crystal & symmetry & method & result \\
\hline
Co$_{2}$RhIrSe$_{8}$ & P2/m & r2SCAN with spin–orbit coupling & magnetic anisotropy constant K 0.31 MJ/m³; magnetocrystalline anisotropy (MCA) 0.21 meV per magnetic atom \\
Fe$_{14}$CoNi & Cmmm & r2SCAN with spin–orbit coupling & magnetic anisotropy constant K 0.046 MJ/m³; magnetocrystalline anisotropy (MCA) 0.0034 meV per magnetic atom \\
Sc$_{5}$CrRu$_{6}$ & Immm & r2SCAN with spin–orbit coupling & magnetic anisotropy constant K 0.021 MJ/m³; magnetocrystalline anisotropy (MCA) 0.024 meV per magnetic atom \\
Nb2Co3Rh3 & Pmmm & r2SCAN with spin–orbit coupling & magnetic anisotropy constant K 0.15 MJ/m³; magnetocrystalline anisotropy (MCA) 0.033 meV per magnetic atom; μ₀H_K 0.99 T; κ (magnetic hardness) 1.15; upper bound on (BH)_max 27 kJ/m³ \\